Calculated properties

Zr3Ru2Pd [P4/mmm] | r²SCAN | imaginary part of the interband dielectric function at 3 eV 14 | imaginary part of the interband dielectric function at 5 eV 12
RbOsCl2F6 [Pmmn] | r2SCAN+rVV10 | magnitude of C_Q(Cl) 110 MHz | highest nuclear quadrupole resonance frequency of chlorine 55.2 MHz
CaAuGa2Al [Imm2] | r²SCAN (remark: metallic, and in good metals electrons carry most of the heat) | Pugh's ductility index (B/G) 2.07 | v_l 4.35 km/s | transverse elastic wave velocity v_t 2.36 km/s | average sound velocity 2.63 km/s | Debye temperature (Θ_D) 290 K | minimum lattice thermal conductivity κ_min 0.69 W/(m·K)
Ba2Cu [I4/mmm] | r2SCAN+rVV10 | magnitude of C_Q(Cu) 5.25 MHz | highest nuclear quadrupole resonance frequency of copper 2.62 MHz
Mg6Ag2In [Immm] | r²SCAN | Ag-4d N(E_F) per eV per Ag atom 0.027 | In-5s N(E_F) per eV per In atom 0.077 | In-5p N(E_F) per eV per In atom 0.46
Hf2NbN3 [C2/m] | r²SCAN | Hf-5d N(E_F) per eV per Hf atom 0.35 | Nb-4d N(E_F) per eV per Nb atom 0.83 | N-2p N(E_F) per eV per N atom 0.11
Mg8In2Ga [Immm] | r²SCAN (remark: metallic, and in good metals electrons carry most of the heat) | Pugh's ductility index (B/G) 2.27 | v_l 4.56 km/s | transverse elastic wave velocity v_t 2.40 km/s | average sound velocity 2.68 km/s | Debye temperature (Θ_D) 285 K | minimum lattice thermal conductivity κ_min 0.66 W/(m·K)
K2CeSi3O9 [P63/m] | r²SCAN | average K Bader charge 0.89 e | average Ce Bader charge 2.52 e | average Si Bader charge 3.32 e | average O Bader charge -1.58 e
Zr3Co4Ge2Si2 [Immm] | r²SCAN | modulus of rigidity 110 GPa | Young's modulus E 268 GPa | Poisson's ratio σ 0.22 | ρ_calc 7.39 g cm⁻³ | bulk modulus under hydrostatic loading 162 GPa | universal anisotropy factor A_U 0.17
ZrCoAl3 [Pnma] | r²SCAN | net magnetic moment μ 0.00 μ_B/atom
La2YScO [P4/mmm] | r2SCAN+rVV10 | spectral width of the hyperbolic regime 0.00 eV | average interband contribution to Im(ε) in the 800–2500 nm range 34
SnGe5Te7 [Cmc21] | r2SCAN+rVV10 | density of states at the Fermi level with spin-orbit coupling 0.50 per eV per atom
HgIn6Te4 [P-1] | r2SCAN+rVV10 | ρλ figure of merit along the worst transport axis 34.7 ×10⁻¹⁶ Ω m²
ordered Ta0.5Nb0.5B [Amm2] | r²SCAN | colour parameter L* 78 | colour parameter a* 0.00 | b* (CIELAB color) 9 | C*_ab 9
TiFe4Ir [F-43m] | r²SCAN | magnetization 1.54 T | spin polarisation at the Fermi level -59 %
Sr4InO5 [I4] | r²SCAN | avg. Bader vol. (Sr) 16.7 Å3 | avg. Bader vol. (In) 19.7 Å3 | avg. Bader vol. (O) 16.3 Å3
CsZnAcF6 [Imma] | r²SCAN | number of 5p electrons per cesium atom in filled states 5.9 | occupied Cs 5p band centre relative to the VBM -5.49 eV | number of 3d electrons per zinc atom in filled states 10 | occupied Zn 3d band centre relative to the VBM -2.99 eV | number of 6d electrons per actinium atom in filled states 0.8 | occupied Ac 6d band centre relative to the VBM -3.19 eV
double perovskite cesium sodium yttrium chloride | r2SCAN+rVV10 | V_zz at the Cs nucleus 0.00 ×10²¹ V/m² | V_zz at the Na nucleus 0.00 ×10²¹ V/m² | V_zz at the Y nucleus 0.00 ×10²¹ V/m² | V_zz at the Cl nucleus 3.24 ×10²¹ V/m² | EFG asymmetry parameter η at the Cl site 0.00 | magnitude of C_Q(Cl) 6.39 MHz
NbMn2 [Fd-3m] | r²SCAN | density of states at the Fermi energy 1.12 per eV per atom
TlAlSi3O8 [P-1] | r²SCAN | avg. Bader vol. (Tl) 30.9 Å3 | avg. Bader vol. (Al) 3.5 Å3 | avg. Bader vol. (Si) 2.7 Å3 | avg. Bader vol. (O) 18.0 Å3
La5Ni2Al3 [Cmcm] | r²SCAN | ε_1 at 633 nm -2.0 | ε″(633 nm) 22
NaIn(BF4)2 [P-3] | r²SCAN | CBM effective mass 1.00 m_0
Ta3Mn8Al [P3m1] | r²SCAN | number of 5d electrons per tantalum atom in filled states 4.1 | E_F-referenced center of mass of the occupied Ta 5d partial DOS -2.36 eV | number of 3d electrons per manganese atom in filled states 5.8 | E_F-referenced center of mass of the occupied Mn 3d partial DOS -2.56 eV | number of 3p electrons per aluminum atom in filled states 2.6 | E_F-referenced center of mass of the occupied Al 3p partial DOS -3.56 eV
La3PdAg2In3 [P-62m] | r²SCAN | modulus of rigidity 24.8 GPa | Young's modulus E 66.4 GPa | Poisson's ratio σ 0.34 | ρ_calc 7.89 g cm⁻³ | bulk modulus under hydrostatic loading 67.8 GPa | universal anisotropy factor A_U 0.87
BaRuZn2In [P4/mmm] | r²SCAN | average Ba Bader charge 1.28 e | average Ru Bader charge -0.97 e | average Zn Bader charge -0.11 e | average In Bader charge -0.10 e
NdNi2Sn2 [P4/nmm] | r²SCAN | avg. Bader vol. (Nd) 20.6 Å3 | avg. Bader vol. (Ni) 16.5 Å3 | avg. Bader vol. (Sn) 22.5 Å3
MnTh2Se5 [C2/c] | r2SCAN+rVV10 | conduction-band density-of-states effective mass 3.7 m_0 | conduction-band effective DOS at 300 K 1.8e+20 per cm³ | energy of the next same-spin conduction band above the lowest conduction band 0.14 eV | hole eff. mass 0.75 m_0 | valence-band density-of-states effective mass 1.1 m_0 | effective density of states for holes at T = 300 K 2.7e+19 per cm³
WPd4 [R-3m] | r²SCAN | average W Bader charge 0.59 e | average Pd Bader charge -0.15 e
Ca3Au9Sn2 [Immm] | r²SCAN | density of states at the Fermi level with spin-orbit coupling 0.36 per eV per atom
YRh3Cu2 [P6/mmm] | r²SCAN | shortest Rh–Cu distance 2.52 Å | shortest Y–Cu distance 3.01 Å
Cs2RbAcBr6 [P21/c] | r2SCAN+rVV10 | V_zz at the Cs nucleus -2.91 ×10²¹ V/m² | EFG asymmetry parameter η at the Cs site 0.53 | magnitude of C_Q(Cs) 0.242 MHz | highest nuclear quadrupole resonance frequency of cesium 0.050 MHz | V_zz at the Rb nucleus 1.73 ×10²¹ V/m² | EFG asymmetry parameter η at the Rb site 0.22
Ti5MoPt2 [I4/mmm] | r²SCAN | avg. Bader vol. (Ti) 11.2 Å3 | avg. Bader vol. (Mo) 24.6 Å3 | avg. Bader vol. (Pt) 23.4 Å3